{"compound": "HfOs (B2) under conditions of osmium richness 0", "method": "Our DFT code (PBE, five facets)", "⟨γ⟩ [J/m²]": 1.73, "area fraction of the dominant facets [%]": 44.0, "mean surface stress [N/m]": 1.94}
{"compound": "TaMo (B2) under conditions of molybdenum richness 0.15", "method": "PBE", "⟨γ⟩ [J/m²]": 2.67, "work function spread [meV]": 490, "mean surface stress [N/m]": 1.49}
{"compound": "L1_2-type compound Cu3Pd at a richness in palladium of 0.8", "method": "VASP (PBEsol)", "⟨γ⟩ [J/m²]": 1.66, "mean surface stress [N/m]": 1.70}
{"compound": "AuZn (B2) under conditions of zinc richness 0.8", "method": "Quantum ESPRESSO (PBE, unrelaxed)", "⟨γ⟩ [J/m²]": 0.748, "area fraction of the dominant facets [%]": 99.9, "mean electron work function [eV]": 4.74}